Crystal  Symmetry  Case  Functional  Result
monoclinic TaNbO₅  P2₁/m  -  DFT-PBEsol  formation energy -2.80 eV per atom
tetragonal Ba₃ZnN₂O (110)  P4/mmm  8.6 Å film  DFT (r2SCAN)  surface energy 0.43 J/m²